## CBiO3 (space group R-3m), ultrathin sheet, 1-layer slab
SevenNet-l3i5+D3(BJ) (machine-learned potential) results
cleavage energy E_cl: 0.45 J/m²

## Mn2TiS6 (space group C2/m), ultrathin sheet, 1-layer slab
TM results
largest atomic spin magnetic moment: 2.870 μB

## Al6AgCa (space group P4/mmm), Pb on the Al site (Pb(Al)) (4-fold site), 1 of 24 replaced
DFT (LDA) results
DOS within ~0.4 eV of E_F: 0.289 states/eV per atom

## Ni4Pt3 (space group R3m), Fe on the Ni site (Fe(Ni)) (site 3 of 4), 6.25% Fe doping
DFT-PBEsol results
lattice constant a: 2.654 angstrom
unit-cell edge length c: 43.91 angstrom
average nearest-neighbor distance at the 12-coordinate dopant site: 2.543 angstrom
change in average atomic volume: 0.173 %

## NiRhLaSi2 (space group I-4m2), Al on the Ni site (Al(Ni)), 1 of 5 replaced
PET-OMat-S (machine-learned potential) results
substitution energy E_sub: 0.25 eV

## KCl2 (010) surface (space group C2/m), t_film = 10.8 Å
PET-OMat-S (machine-learned potential) results
surface formation energy: 0.27 J/m²

## Ga2ZnY3, (110)-oriented film, thickness ~10 Å, In replacing the outermost Ga atoms
DFT-r2SCAN results
E_vac − E_F: 3.62 eV

## TaCu2Al (space group P4/mmm), neutral Al vacancy, 32-atom cell
DFT-r2SCAN results
mean outward relaxation of the nearest neighbours around the defect: -0.067 angstrom
maximum host-atom displacement: 0.076 angstrom